DFT results

According to r²SCAN, rhombohedral Al7As6Sb [R3m, rhombohedral] has a mass per unit volume of 3.794 g/cm³, a mean NN distance of 2.470 angstrom, an a of 4.064 angstrom, a c of 69.78 angstrom and an average nearest-neighbor distance at the 4-coordinate Al site of 2.491 angstrom.
According to r²SCAN, hexagonal Hf2SiC [P6_3/mmc, hexagonal] has a mass per unit volume of 10.67 g/cm³, a mean NN distance of 2.406 angstrom, an a of 3.269 angstrom, a c of 13.36 angstrom and an average nearest-neighbor distance at the 6-coordinate C site of 2.275 angstrom.
At the GGA-PBEsol level, tetragonal HfTiSi [I4/mmm, tetragonal] (remark: without LO-TO splitting) shows a highest phonon wavenumber at q = 0 (without LO–TO splitting) of 354 cm⁻¹.
According to r²SCAN, orthorhombic LiO8 [F222, orthorhombic] has an atomic volume of 10.1 Å^3/atom.
According to HSE06+BSE, tetragonal TiSnO4 [I-4m2, tetragonal] has a binding energy of the first direct exciton of 0.772 eV, a first bright exciton energy EX of 3.522 eV and a refractive index at 589 nm including excitonic effects of 2.287.
At the SevenNet-0 (machine-learned potential) level, cubic CuSn2 [Fm-3m, cubic] shows a lowest optical-branch frequency at the BZ center (negative for an imaginary mode) of 80.87 cm⁻¹.
According to RS-DDH+SOC, rhombohedral Ag2SiTeO6 [R3, rhombohedral] has a theoretical Eg (direct) of 3.140 eV.
At the r²SCAN level, CoCu5 [Cmmm] shows a heat of formation of 0.08 eV per atom.
According to HSE, Sc4Ag4AlGa3 [Imm2] has a theoretical energy gap of 0.00 eV.
According to GGA-PBEsol, trigonal Sc2InGaO6 [P-3m1, trigonal] (uniaxial strain ∥ [0001]: -2%) (remark: without LO-TO splitting) has a highest phonon wavenumber at q = 0 (without LO–TO splitting) of 660 cm⁻¹.
At the HSE level, K2CdSnO4 [I-4] shows a theoretical energy gap of 3.15 eV.
At the r²SCAN level, tetragonal Fe4PdPt3 [I4/mmm, tetragonal] shows an atomic volume of 13.9 Å^3/atom.